DFT results

[B3LYP-D4/C-PCM] the third intermediate in the aqueous cleavage of the Si-O bond of Si(OH)3-OHf(OH)3 (a cluster model of a silicate of Hf) by H3PO4, 3 further explicit waters, etchant at 1 mol/L, associative path; at this point: adduct: Si–O(leaving group) distance = 1.825 Å